compound  case  method  remark  thermodynamic energy threshold E_thr at 0 K [eV]
gas-phase dissociative ionization e⁻ + BMe2(OPh) → BMe(OPh) + CH3⁺ + 2 e⁻  -  CCSD(T)//ωB97X-D3(BJ)  not checked against measurements  14.24
gas-phase ion-pair formation e⁻ + TiH(iPr)3 → TiH(iPr)2⁺ + iPr⁻ + e⁻  -  PBE0-D3(BJ)//ωB97X-D3(BJ)  not checked against measurements  8.19
gas-phase dissociative electron attachment e⁻ + CoCp(thf) → Co(thf) + Cp⁻  thf: tetrahydrofuran  r2SCAN-D4//ωB97X-D3(BJ)  not checked against measurements  1.76
gas-phase dissociative ionization e⁻ + Cu(nacnac)(C2H4) → Cu(C2H4)⁺ + nacnac + 2 e⁻  nacnac: N,N'-dimethyl-2,4-pentanediiminato  B2GP-PLYP-D3(BJ)//ωB97X-D3(BJ)  not checked against measurements; spin-contaminated  10.98
gas-phase ion-pair formation e⁻ + AlCl2(NHtBu) → AlCl(NHtBu)⁺ (rearranged) + Cl⁻ + e⁻  -  CCSD(T)//ωB97X-D3(BJ)  not checked against measurements  8.14
the gas-phase dissociative ionization e⁻ + ZrF(NMe2) → ZrF + NMe2⁺ (rearranged) + 2 e⁻  -  CCSD(T)//ωB97X-D3(BJ)  not checked against measurements; a ground state's spin is unsure  9.47
the gas-phase dissociative ionization e⁻ + Fe(CO)3(PF3) → Fe(CO)3⁺ + PF3 + 2 e⁻  -  B2GP-PLYP-D3(BJ)//ωB97X-D3(BJ)  not checked against measurements; a ground state's spin is unsure; spin-contaminated  9.16
the gas-phase dissociative ionization e⁻ + Ti(NHMe)(NMe2)3 → Ti(NHMe)(NMe2)2⁺ + NMe2 + 2 e⁻  -  B2GP-PLYP-D3(BJ)//ωB97X-D3(BJ)  not checked against measurements  9.00
gas-phase dissociative ionization e⁻ + TePhCl → TePh + Cl⁺ + 2 e⁻  -  r2SCAN-D4//ωB97X-D3(BJ)  not checked against measurements  15.59
reaction Ni(C2H4)(CO)2(g) + e⁻ → Ni(CO)2⁺(g) + C2H4(g) + 2e⁻  -  CCSD(T)//ωB97X-D3(BJ)  not checked against measurements; a large triples correction  9.36
gas-phase dissociative ionization e⁻ + Zr(SiH3)(NMe2)3 → Zr(SiH3)(NMe2)2⁺ + NMe2 + 2 e⁻  -  r2SCAN-D4//ωB97X-D3(BJ)  not checked against measurements  9.56
gas-phase dissociative ionization e⁻ + PtHMe(cod) → PtMe(cod) + H⁺ + 2 e⁻  cod: 1,5-cyclooctadiene  r2SCAN-D4//ωB97X-D3(BJ)  not checked against measurements  17.05
MoF5(hmds) + e⁻ → MoF5 + hmds⁻ DEA channel in the gas phase  hmds: bis(trimethylsilyl)amido  B2GP-PLYP-D3(BJ)//ωB97X-D3(BJ)  not checked against measurements  0.27
the gas-phase dissociative ionization e⁻ + YPhCl2 → YCl2 + Ph⁺ + 2 e⁻  -  r2SCAN-D4//ωB97X-D3(BJ)  not checked against measurements  11.50
gas-phase dissociative ionization e⁻ + SePhCl → SeCl + Ph⁺ + 2 e⁻  -  ωB97M-V//ωB97X-D3(BJ)  not checked against measurements  11.17
gas-phase dissociative ionization e⁻ + Se(NHMe)(NEtMe) → Se(NEtMe) + NHMe⁺ (rearranged) + 2 e⁻  -  ωB97M-V//ωB97X-D3(BJ)  not checked against measurements  7.94